DFT results

r2SCAN predicts that LaY2In2 (Cmcm, #63) has an average QTAIM charge of La of 1.05 e, an average QTAIM charge of Y of 1.05 e and an average QTAIM charge of In of -1.51 e.
r2SCAN+rVV10 gives C10H12Cl2N4O2Zn (P-1, #2) an average QTAIM charge of Zn of 1.23 e, an average QTAIM charge of C of 0.44 e, an average QTAIM charge of O of -1.04 e, an average QTAIM charge of N of -1.18 e, an average QTAIM charge of H of 0.21 e and an average QTAIM charge of Cl of -0.69 e.
r2SCAN predicts that Y6Si2AsSe3 (C2/m) has an average QTAIM charge of Y of 1.77 e, an average QTAIM charge of Si of -2.12 e, an average QTAIM charge of As of -1.90 e and an average QTAIM charge of Se of -1.49 e.
r2SCAN gives Sc2HfZn5 (I4/mmm, #139) an average QTAIM charge of Sc of 1.39 e, an average QTAIM charge of Hf of 1.25 e and an average QTAIM charge of Zn of -0.81 e.
r2SCAN gives YMgRu (P21/c) an average QTAIM charge of Y of 1.52 e, an average QTAIM charge of Mg of 1.28 e and an average QTAIM charge of Ru of -2.80 e.
r2SCAN gives Co9Si4B2 (I-42m, #121) an average QTAIM charge of Co of -0.16 e, an average QTAIM charge of Si of 0.51 e and an average QTAIM charge of B of -0.29 e.
r2SCAN gives Hf4AuSb (C2/m, #12) an average QTAIM charge of Hf of 0.74 e, an average QTAIM charge of Au of -1.67 e and an average QTAIM charge of Sb of -1.30 e.
r2SCAN+rVV10 predicts that C6H4AgNO2 (P21/c, #14) has an average QTAIM charge of Ag of 0.63 e, an average QTAIM charge of C of 0.45 e, an average QTAIM charge of O of -1.24 e, an average QTAIM charge of N of -1.30 e and an average QTAIM charge of H of 0.11 e.
r2SCAN gives YHf2Ir3 (P4/mmm) an average QTAIM charge of Y of 1.66 e, an average QTAIM charge of Hf of 1.81 e and an average QTAIM charge of Ir of -1.76 e.
r2SCAN gives TiAu4Zn (C2/m) an average QTAIM charge of Ti of 1.62 e, an average QTAIM charge of Au of -0.57 e and an average QTAIM charge of Zn of 0.66 e.
r2SCAN predicts that NbMo14Cr (P4/mmm, #123) has an average QTAIM charge of Nb of 0.69 e, an average QTAIM charge of Mo of -0.07 e and an average QTAIM charge of Cr of 0.24 e.
r2SCAN gives Y3Zn3Si (Imm2) an average QTAIM charge of Y of 1.56 e, an average QTAIM charge of Zn of -1.12 e and an average QTAIM charge of Si of -1.32 e.
r2SCAN predicts that Lu4Ir7Ge6 (Im-3m, #229) has an average QTAIM charge of Lu of 1.77 e, an average QTAIM charge of Ir of -1.00 e and an average QTAIM charge of Ge of -0.01 e.
r2SCAN predicts that RhTi3Te6 (R-3, #148) has an average QTAIM charge of Rh of -0.16 e, an average QTAIM charge of Ti of 1.43 e and an average QTAIM charge of Te of -0.69 e.
r2SCAN+rVV10 gives Ba2RhCu (R3m) an average QTAIM charge of Ba of 0.81 e, an average QTAIM charge of Rh of -1.16 e and an average QTAIM charge of Cu of -0.45 e.
r2SCAN gives GdCo5P3 (Pnma, #62) an average QTAIM charge of Gd of 1.56 e, an average QTAIM charge of Co of 0.11 e and an average QTAIM charge of P of -0.71 e.